{"compound": "Y3TaN4", "space_group": "Cmmm", "method": "r2SCAN", "ω_p [eV]": 5.03, "v_F,rms [×10⁵ m/s]": 7.67, "ρλ [×10⁻¹⁶ Ω m²]": 15.6, "minimum plasma energy ħω_p [eV]": 4.74, "plasma frequency along the direction where it is highest [eV]": 5.39, "resistivity scaling figure of merit ρλ for the best axis [×10⁻¹⁶ Ω m²]": 14.2}
{"compound": "ScFeGa", "space_group": "Imma", "method": "r2SCAN", "hyperbolic window width [eV]": 0.00, "avg. Im ε_inter for λ from 800 to 2500 nm": 35}
{"compound": "BaRhSbO6", "space_group": "#149", "method": "r2SCAN", "largest sphere-integrated spin magnetic moment [Bohr magnetons]": 0.91}
{"compound": "Mg12Ag2Ga5", "space_group": "#12", "method": "r2SCAN", "formation enthalpy [eV/atom]": -0.09}
{"compound": "NH4PH2Se2", "space_group": "Cmme", "method": "r²SCAN+rVV10 shifted to the HSE06 gap", "refractive index n_a at 589 nm": 1.85, "refractive index along the b axis at 589 nm": 2.69, "index of refraction for c-polarized light (589 nm)": 2.05}
{"compound": "Cu2InTe3", "space_group": "#44", "method": "r²SCAN+rVV10", "hyperbolic window width [eV]": 0.00, "avg. Im ε_inter for λ from 800 to 2500 nm": 8.1}
{"compound": "Mg8Ag6Sn", "space_group": "#148", "method": "r2SCAN", "volume per atom [Å3/atom]": 20.9}
{"compound": "C17H6F4I2N2O", "space_group": "P-1", "method": "r²SCAN+rVV10", "n(N 2p) per atom summed over filled states": 3.5, "N 2p-band center vs. VBM (occupied states) [eV]": -3.56, "n(I 5p) per atom summed over filled states": 4.8, "I 5p-band center vs. VBM (occupied states) [eV]": -1.49, "n(F 2p) per atom summed over filled states": 5.2, "F 2p-band center vs. VBM (occupied states) [eV]": -6.10}
{"compound": "CaHfBi2", "space_group": "#160", "method": "r²SCAN+rVV10", "maximum ρλ over the transport axes [×10⁻¹⁶ Ω m²]": 48.3}
{"compound": "MoPt2", "space_group": "Cmcm", "method": "r2SCAN", "D(E_F) with spin-orbit interaction [per eV per atom]": 0.71}
{"compound": "Yb2Te5O13", "space_group": "#2", "method": "r²SCAN+rVV10", "300 K effective density of valence-band states N_V [per cm³]": 2.7e+20, "energy offset ΔE to the next same-spin valence band [eV]": 0.06}
{"compound": "PtSiAs", "space_group": "#61", "method": "r2SCAN", "distance to the convex hull [meV atom⁻¹]": 0.0, "cohesive energy per atom [eV/atom]": 4.96, "theoretical density [g/cm^3]": 9.58, "formation energy E_f calculated with spin–orbit coupling (SOC) [eV/atom]": -0.548}
{"compound": "HfNbSn4", "space_group": "#140", "system": "tin-119 Mössbauer spectra", "method": "r2SCAN", "isomer shift (IS) at the Sn site relative to CaSnO3 or SnO2 [mm/s]": 2.07, "quadrupolar splitting for Sn [mm/s]": 1.98, "zz component of the Sn electric-field-gradient tensor in its principal axis system [×10²¹ V/m²]": -23.7, "asymmetry parameter of the electric field gradient at Sn": 0.25}
{"compound": "Co4SnSe8", "space_group": "#216", "method": "r2SCAN", "distance to the convex hull [meV atom⁻¹]": 32, "cohesive energy per atom [eV/atom]": 3.59, "theoretical density [g/cm^3]": 6.02, "formation energy E_f calculated with spin–orbit coupling (SOC) [eV/atom]": -0.326}
{"compound": "AgTiF6", "space_group": "#2", "method": "r2SCAN", "effective electron mass at 35° to the ab-plane normal [mₑ]": 10, "effective mass m_n* for electrons 21° away from the a axis [mₑ]": 14}
{"compound": "Sr6CaSn(BO3)6", "space_group": "#148", "method": "GW (G0W0@r²SCAN)", "calculated E_g (direct) [eV]": 7.15, "quasiparticle weight at the valence band maximum": 0.79, "quasiparticle weight at the conduction band minimum": 0.85, "calculated band gap in the presence of spin-orbit coupling [eV]": 7.08, "calculated minimum direct band gap with spin-orbit coupling [eV]": 7.16}